Crystal, Space group, Case, Functional, Largest displacement of a host atom [Å]
trigonal NaNiO6I, #149, "neutral V_O, supercell size: 27 atoms", r2SCAN meta-GGA, 0.165
Pt3In, C2/m, "neutral N interstitial, 32-atom cell", r2SCAN meta-GGA, 0.271
trigonal La6RhSb2, #157, "neutral Rh_i, supercell size: 27 atoms", r2SCAN meta-GGA, 1.324
cubic NpPd3, #221, "neutral Pd_i, supercell size: 32 atoms", DFT (PBEsol), 0.499
trigonal Y9Al3N2, #164, "neutral Al_Y (13-fold site), supercell size: 28 atoms", r2SCAN meta-GGA, 0.406
hexagonal Ge2Bi2Te5, P-3m1, "neutral Li interstitial, 36-atom cell", r2SCAN+rVV10, 0.208
triclinic Cs2SbSnH, #2, "neutral Sb_i, supercell size: 30 atoms", r2SCAN meta-GGA, 1.603
monoclinic BaLaNiBiO6, #8, "neutral V_O (site 3 of 4), supercell size: 30 atoms", r2SCAN meta-GGA, 0.456